Simulation summary

## cubic In2O3 (space group Ia-3) in which H replaces 1.04% of the O atoms (4.8×10²⁰ cm⁻³), periodic array of neutral dopants, at the undoped r2SCAN lattice, no spin-orbit coupling
r²SCAN results
remark: not checked against measurements
ΔE on doping of the lowest split VBM level: -0.147 eV
share of the valence-band-edge spectral weight in the lowest split level: 8 %
doping-induced shift of the second-lowest sublevel of the split valence band edge: -0.003 eV
second-lowest-sublevel spectral weight of the split valence band edge Ev: 90 %